{"formula": "SiO2(101) (α-cristobalite, 4.9 single silanols/nm²)", "case": "band of the O-H stretch of OH bonded to Si (one mode per cell) at the reacting site before the step Ga-O-H* + HfCl4 → Ga-O-HfCl3* + HCl (earlier: GaMe3 binds at O-H and loses Me as CH4, then H2O replaces the grafted group's Me with OH, releasing CH4 (twice)), 1.6 nm² cell", "xc": "r2SCAN+rVV10", "mean length of the stretching bonds [Å]": 0.962, "Cartesian force constant between the bond's two atoms (along the bond) [eV/Å²]": 49.9}